At the r²SCAN level, Rb2LaBiTeS3 (Pm) shows a ΔEf of -1.5 eV/atom.

At the r²SCAN level, CoNi2Pt (P4/mmm) shows a lowest optical phonon frequency at Γ (imaginary shown as negative) of 151.5 cm-1.

At the GW (G₀W₀@r²SCAN) level, AlSiTe3 (C2/m) shows a computed band-gap energy of 1.9 eV.

According to r²SCAN+D3(BJ), Cl6HOs (C2/m) (at p = 2 GPa) has a highest Γ-point phonon frequency of the simulation cell of 1034 cm-1.

At the SevenNet-l3i5+D3(BJ) (machine-learned potential) level, LiAg3ZrSe4 (P-43m) shows a mean atomic volume of 25 Å³ per atom.

According to MS2, ordered ScSe0.5S0.5 (R-3m) has an electronic DOS in a window of about ±0.2 eV centered on the Fermi energy of 0.474 states/eV per atom, a mean carrier speed at the Fermi energy of 4.328 10⁵ m/s and an energy difference ΔE with respect to the R3m phase of 16.29 meV atom⁻¹.

At the mBEEF level, Cl4CuIn3 (I-42m) shows a ΔEf of -0.8 eV/atom.

At the SevenNet-0 (machine-learned potential) level, CsNbO4Rb2 (I-42m) shows a mean atomic volume of 26 Å³ per atom.

According to GGA-PBEsol, Rb2CaCl2I2 (I4/mmm) has a mean atomic volume of 37 Å³ per atom.

In the lab, Sb2Se3 (Pnma) shows a formation enthalpy of -128.7 kJ/mol (298.15 K, weighted average of two determinations, calorimetry). At the GGA-PBEsol level, antimony selenide (Sb2Se3) (Fdd2) shows a ΔEf of -0.2 eV/atom.

At the MACE-MPA-0 (machine-learned potential) level, MnSiO3 (R-3) (+0.8% biaxial strain in the (0001) plane) shows a lowest optical phonon frequency at Γ (imaginary shown as negative) of 165.4 cm-1.

At the r²SCAN level, ClNaO2 (Cmcm) shows a mean electronic dielectric constant ε∞ of 2.567 and an orientationally averaged refractive index in the long-wavelength limit of 1.602.

According to GGA-PBEsol, BaGe2PtZn (I-4m2) has a mean atomic volume of 21 Å³ per atom.

At the GGA-PBEsol level, BrO6PdRb (P312) shows a CBM effective mass of 1.91 m0.

According to HSE, Ag2CsO8P2Sc (P-3m1) has a lowest optical phonon frequency at Γ (imaginary shown as negative) of -167.4 cm-1.

According to HSE, ordered Ge0.5Si0.5O2 (P2221) (using the SnSiO4 cell parameters) has a computed band-gap energy of 5.6 eV.